{"formula": "TiN(111), with a full layer of O in the places of the next N, and H on one O in three", "case": "N atom (in C8H27MoN4; bonded to H, 2 C and Mo; donating 2 H bonds to O; one of 3 alike) of reacted Mo(NMe2)4 (turned into C8H27MoN4 (with H3 from the slab, on O)), coverage 1.08 per nm²", "xc": "r²SCAN on r²SCAN+rVV10 geometries", "remark": "an idealized termination; other products may be lower; the hole is probably overscreened in this small cell", "final-state partial charge on N from Bader analysis, including the charge of the core hole [e]": -1.23, "change in adsorbate Bader electron population from the ground state to the core-hole state (overestimates electron transfer)": 0.61}
{"formula": "CuAu-ordered Ga0.5Al0.5As", "case": "Zn_i center, an ordered alloy", "xc": "r²SCAN with HSE06 band edges", "remark": "a lower state may be missing; a charge may not be stable", "zero-phonon transition energy for hole capture by the q = +1 defect [eV]": 1.01, "lattice relaxation energy for hole capture by the +1 charge state [eV]": 0.14, "mean phonon energy E_ph for capture of a hole by the +1 charge state [meV]": 31, "HR factor S, lower limit (h⁺ capture, charge state +1)": 4.5, "classical activation energy for non-radiative capture of a hole by the defect with charge +1 [eV]": 1.35, "luminescence band width at 300 K for capture of a hole by the defect with charge +1 [eV]": 0.21}
{"formula": "Ga-doped Si3Ge (P-4m2, 6.25% of Ge sites substituted, 7.5×10²⁰ cm⁻³)", "case": "ordered alloy, periodic array of neutral dopants, at the undoped r2SCAN lattice, no spin-orbit coupling", "xc": "DFT-r2SCAN", "remark": "not checked against measurements", "doping-induced valence band edge shift (aligned at the host cores) [eV]": 0.106, "valence-band-edge spectral weight after doping [%]": 97, "projection of the VBM state onto Ga [%]": 3.9, "energy shift of the bottom of the conduction band on doping, with the cores of the host atoms lined up [eV]": 0.069, "band-unfolding weight of the CBM state [%]": 98, "Ga-projected weight of the conduction-band edge [%]": 2.0}
{"formula": "bare Ru(0001) slab", "case": "reaction [C5H5N]* + Ru(PhEt)(Et-chd) → [C5H5N]Ru(PhEt)* + Et-chd (Ru(PhEt)(Et-chd) = (1-ethyl-1,4-cyclohexadiene)(ethylbenzene)ruthenium) at a full inhibitor layer of pyridine (bound by pyridine → pyridine*; 2.5 per nm²), 1.57 nm² cell, gas at 10 Pa", "xc": "transition-state theory on r²SCAN+rVV10", "remark": "not checked against measurements; a spectator ligand has slipped on or left its metal; from a constrained structure, not a true saddle; with estimated vibrations", "base-10 logarithm of the per-site net rate in s⁻¹ at 150 °C, assuming no competing reactions": -11.2, "base-10 logarithm of the per-site net rate in s⁻¹ at 250 °C, assuming no competing reactions": -9.1, "base-10 logarithm of the per-site net rate in s⁻¹ at 350 °C, assuming no competing reactions": -7.7}
{"formula": "isolated neutral Li–Al diatomic system", "case": "lowest electronic state found, head-on collision, by centre-of-mass energy", "xc": "scalar-relativistic ωB97M-V", "remark": "not checked against measurements", "minimum interatomic separation R_min in a collision at 1 eV [Å]": 1.808, "minimum interatomic separation R_min in a collision at 3 eV [Å]": 1.536, "minimum interatomic separation R_min in a collision at 10 eV [Å]": 1.148, "minimum interatomic separation R_min in a collision at 30 eV [Å]": 0.833, "minimum interatomic separation R_min in a collision at 100 eV [Å]": 0.577, "minimum interatomic separation R_min in a collision at 300 eV [Å]": 0.374}
{"formula": "amorphous WO3 with 4.1 × 10¹⁴ OH/cm² (model of W native oxide)", "case": "reaction [C4H10O3P]* + Ru(tmm)(CO)3 → [C4H10O3P]Ru(tmm)(CO)2* + CO (Ru(tmm)(CO)3 = tricarbonyl(trimethylenemethane)ruthenium) at a full inhibitor layer of butylphosphonic acid (bound by BuPO3H2 + OH* → PC4H10O3* + H2O; 1.4 per nm²), less one molecule per cell,, 1.46 nm² cell, gas at 10 Pa", "xc": "transition-state theory on HSE06-D3(BJ)//r²SCAN+rVV10", "remark": "not checked against measurements; an unconfirmed saddle; one patch of a glass that a learned potential made; with estimated vibrations", "log10 of the rate constant from the adsorbed state in s⁻¹ at 250 °C": -9.1}
{"formula": "c-BN", "case": "copper atom occupying a boron lattice site, energetically preferred configuration in each charge state", "xc": "DFT-HSE06", "remark": "not checked against measurements", "ΔE^f (q = -2, E_F = E_v, hydrostatic, ΔV/V_0 = -1.5%) [meV]": 390, "ΔE^f (q = -2, E_F = E_v, hydrostatic, ΔV/V_0 = +1.5%) [meV]": -382, "strain-induced change in formation energy of the defect in charge state -2 with the Fermi level at the valence band maximum, most favourable orientation, (001) biaxial strain of -2% [meV]": 584, "strain-induced change in formation energy of the defect in charge state -2 with the Fermi level at the valence band maximum, most favourable orientation, (001) biaxial strain of +2% [meV]": -1174, "ΔE_form (-1% strain, uniaxial stress ∥ [110], q = -2, E_F at VBM, most stable orientation) [meV]": 94, "ΔE_form (+1% strain, uniaxial stress ∥ [110], q = -2, E_F at VBM, most stable orientation) [meV]": -300}
{"formula": "MoO adsorbed on Mo(321)", "xc": "rev-vdW-DF2", "d_min(Mo_ads-Mo_surf) [Å]": 2.40, "closest O(ads)–Mo(surf) contact [Å]": 2.02, "intramolecular Mo–O bond length of the adsorbed species [Å]": 2.06}
{"formula": "w-GaN:B with B at 16.7% of cation sites", "case": "(0001) film at +3% biaxial strain, one quasi-random Ga40B8N48 cell", "xc": "DFT (LDA)", "remark": "the same calculation in HSE06 missed its lab check", "calculated E_g (counting any defect levels) [eV]": 1.87}
{"formula": "nitrogen substituting for oxygen in amorphous InGaZnO4 with a low density of 4.75 g/cm³", "case": "at an O site originally bonded to Ga at 1.82 Å, In at 2.15 Å, In at 2.16 Å, Fermi level at the conduction band minimum, against ½N2 and ½O2", "xc": "HISS", "remark": "a learned potential made the glass; not checked against measurements, and a related check on crystals missed; one site in one model", "formation energy of the defect in the +1 charge state [eV]": 7.05, "formation energy of the defect in the -1 charge state [eV]": 3.71}
{"formula": "acid hydrolysis of the Zr–N bond by aqueous H3O⁺ in the Zr(OH)3-NH2 cluster model of an oxidized zirconium nitride surface", "case": "3 further explicit waters, etchant at 1 mol/L, hydrolysis", "xc": "ωB97M-V/SMD//B3LYP-D4", "remark": "this method missed its lab check; the metal has fewer neighbors than in many solids, so may react far more easily than its film; the metal may hold too few waters; ωB97M-V's barriers on metals are below measured ones", "contribution of the gas-phase electronic energy to Δ‡G at T = 25 °C [kJ mol⁻¹]": 92.0, "contribution of implicit solvation to the free energy of activation at 25 °C [kJ mol⁻¹]": -37.7, "zero-point component ΔE_ZPE of the Gibbs activation energy at 25 °C [kJ mol⁻¹]": -1.6, "thermal enthalpy component of the free energy barrier at 25 °C [kJ mol⁻¹]": -1.7, "-TΔS term in the Gibbs free energy barrier at 25 °C [kJ mol⁻¹]": 3.3}
{"formula": "tetragonal-phase Hf0.5Zr0.5O2 with space group P42/nmc", "case": "clamped to the polar phase's (111) plane at +1% biaxial strain, in its own lowest orientation, one quasi-random Hf16Zr16O64 cell", "xc": "DFT-PBEsol", "remark": "not checked against measurements", "smallest pseudocubic lattice constant [Å]": 5.070, "length of the middle pseudocubic axis [Å]": 5.071, "max(a_pc, b_pc, c_pc) [Å]": 5.198}
{"formula": "gaseous Ti(MeCp)I3", "case": "name: triiodo(methylcyclopentadienyl)titanium", "xc": "ωB97M-V//ωB97X-D3(BJ)", "I 5p character of the orbital vacated on vertical ionization [%]": 87, "C 2p character of the orbital vacated on vertical ionization [%]": 12, "root-mean-square orbital radius r_rms of the electron removed by vertical ionization [Å]": 2.6}
{"formula": "otherwise clean Si0.75Ge0.25(001)-2×1, strained to the lattice of Si (−1.0%)", "case": "reaction Cl* + H* → HCl(g) (recombinative desorption) at neighbouring atoms of two dimers in one row (Si-Cl and Si-H), 2.36 nm² cell", "xc": "rev-vdW-DF2//r²SCAN+rVV10", "remark": "not checked against measurements; one random arrangement of the alloy", "E_rxn to fully separated products [eV]": 2.40, "ΔE_rxn (adsorbed products, before desorption) [eV]": 2.02, "energy of desorption of the gaseous product [eV]": 0.38}
{"formula": "hydrogenated amorphous silicon carbonitride (SiCN:H) with 21% H (modelled as Si46N32C26H28)", "case": "reaction Si-C + NH3 → Si-NH2 + H-C of one molecule with one Si-C bond, at one 1.92 Å bond picked for a low transition state, with the attacked Si bonded to 1 H, 1 N and 2 C, and the leaving C to 1 H and 3 Si at angles of 97°, 112° and 133° to the bond", "xc": "transition-state theory on r²SCAN+rVV10", "remark": "not checked against measurements; the glass is a bond-switching model; this glass's gap and easiest reactions may be those of defects; no tunnelling or back reaction", "intrinsic rate constant at 400 °C with the molecule in place at the bond (log10 of the value in s⁻¹)": 5.0, "log₁₀ of the pseudo-first-order rate constant per bond in s⁻¹, in equilibrium with gas at 1 bar and 400 °C": -0.5, "intrinsic rate constant at 900 °C with the molecule in place at the bond (log10 of the value in s⁻¹)": 8.4, "log₁₀ of the pseudo-first-order rate constant per bond in s⁻¹, in equilibrium with gas at 1 bar and 900 °C": 1.7}
{"formula": "diamond cubic Si", "sg": "Fd-3m", "case": "Re on Si's site, net spin 2 μB at charge +1 and 1 μB at charge 0", "xc": "DD-r²SCAN", "E(+/0) - E_VBM [eV]": 0.04, "E_CBM - E(+/0) [eV]": 1.10, "lab value": "Si (Fd-3m): defect level below the conduction band 0.35 eV (single crystal, for Re, donor, DLTS)"}